When a Ge-for-Si substitution next to an O interstitial defect in β-Si3N4 (space group P6_3/m, No. 176) (q = 0) is calculated with r2SCAN (remark: such values missed their lab check), the initial-state N 1s BE shift vs. pristine bulk (one atom, 2.8 Å from defect center) is -0.22 eV, the nitrogen 1s initial-state core-level shift (CLS) in binding energy with respect to the pristine crystal, for the one atom with the lower value among 2 inequivalent types 2.9 Å from the center of the defect is 0.08 eV, the N 1s BE shift vs. defect-free bulk in the initial-state approximation (single atom 2.9 Å from the defect centre, higher-valued of 2 environments at this distance) is 0.29 eV, the nitrogen 1s initial-state core-level shift (CLS) in binding energy with respect to the pristine crystal, for the one atom with the lower value among 2 inequivalent types 3.5 Å from the center of the defect is -0.27 eV, the N 1s BE shift vs. defect-free bulk in the initial-state approximation (single atom 3.5 Å from the defect centre, higher-valued of 2 environments at this distance) is 0.23 eV and the initial-state Si 2p BE shift vs. pristine bulk (one atom, 3.8 Å from defect center) is 0.02 eV.
When a Na-for-Ga substitution in GaN (q = -2) is calculated with r2SCAN (remark: such values missed their lab check), the mean N 1s BE shift vs. defect-free bulk in the initial-state approximation (3 atoms 2.2 Å from the defect centre, lower-valued of 2 groups at this distance) is -2.04 eV and the N 1s BE shift vs. defect-free bulk in the initial-state approximation (single atom 2.2 Å from the defect centre, higher-valued of 2 environments at this distance) is -1.95 eV.
We ran r2SCAN on a Mg-for-B substitution in cubic BN (q = -1) (remark: such values missed their lab check) and found that its initial-state N 1s core-level binding-energy shift relative to the perfect crystal, averaged over 4 atoms 1.8 Å from the defect center is -2.28 eV.
We ran r2SCAN on a B-for-Al substitution next to a N-site vacancy in AlN (q = -1) (remark: such values missed their lab check) and found that its nitrogen 1s initial-state core-level shift (CLS) in binding energy with respect to the pristine crystal, for the one atom with the lower value among 2 inequivalent types 3.6 Å from the center of the defect is -0.52 eV, its N 1s BE shift vs. defect-free bulk in the initial-state approximation (single atom 3.6 Å from the defect centre, higher-valued of 2 environments at this distance) is -0.34 eV, its initial-state N 1s BE shift vs. pristine bulk (one atom, 4.7 Å from defect center) is -0.53 eV and its initial-state N 1s BE shift vs. pristine bulk (one atom, 5.5 Å from defect center) is -0.55 eV.
We ran r2SCAN on a F-for-O substitution in sinoite (Si2N2O) (q = +1) (remark: such values missed their lab check) and found that its initial-state N 1s core-level binding-energy shift relative to the perfect crystal, averaged over 4 atoms 2.7 Å from the defect center is 1.03 eV, its initial-state N 1s core-level binding-energy shift relative to the perfect crystal, averaged over 2 atoms 2.8 Å from the defect center is 1.00 eV, its initial-state O 1s core-level binding-energy shift relative to the perfect crystal, averaged over 2 atoms 3.3 Å from the defect center is 0.67 eV and its initial-state N 1s core-level binding-energy shift relative to the perfect crystal, averaged over 2 atoms 3.6 Å from the defect center is 0.62 eV.